Simulation summary

Task: estimate the DFT-r2SCAN result for a (0001) slab of technetium nitride Tc2N (P6_3/mmc, #194).
Answer: WF 5.75 eV

Task: estimate the DFT-r2SCAN result for alpha-ZrPt(110).
Answer: WF 4.34 eV

Q: What does DFT-r2SCAN give for a (111) slab of Rh3Sn7 intermetallic (Im-3m, #229)?
A: The WF is 4.30 eV.

Task: estimate the DFT-r2SCAN result for a (110) slab of Li2Ag6Al intermetallic (P4_2/mnm, #136).
Answer: WF 3.82 eV

Task: estimate the DFT-r2SCAN result for Hf2SiC(21-30) (P6_3/mmc, #194).
Answer: WF 3.19 eV

Task: estimate the DFT-r2SCAN result for a (30-1) slab of TiV4W intermetallic (C2/m, #12).
Answer: WF 3.71 eV

Q: What does DFT-r2SCAN give for a (110) slab of Ti4TaIr intermetallic (C2/m, #12)?
A: The WF is 3.52 eV.

Task: estimate the DFT-r2SCAN result for a (20-21) slab of titanium gallium nitride Ti4GaN2 (P6_3/mmc, #194).
Answer: WF 3.89 eV

Q: What does DFT-r2SCAN give for a (112) slab of Cu4Au3Al intermetallic (Immm, #71)?
A: The WF is 4.71 eV.

Task: estimate the DFT-r2SCAN result for a (0001) slab of ZrSn2 intermetallic (P6_222, #180).
Answer: WF 3.92 eV

Q: What does r²SCAN+rVV10 give for a (100) slab of In4PbBi3 intermetallic (I4/mcm, #140)?
A: The WF is 4.01 eV.

Task: estimate the DFT-r2SCAN result for a (100) slab of hafnium tungsten oxide HfWO4 (Cmmm, #65).
Answer: WF 4.41 eV

Q: What does DFT-r2SCAN give for a (130) slab of zirconium zinc oxide Zr3ZnO (Cmcm, #63)?
A: The WF is 3.71 eV.

Q: What does DFT-r2SCAN give for a (113) slab of Fe2Ni9Cu intermetallic (P4/mmm, #123)?
A: The WF is 4.96 eV.

Task: estimate the DFT-r2SCAN result for the (112) surface of Tb2Ni2Sn (Immm) (no spin).
Answer: WF 3.63 eV

Q: What does DFT-r2SCAN give for a (103) slab of La3Pd4Ga4 intermetallic (Immm, #71)?
A: The WF is 3.13 eV.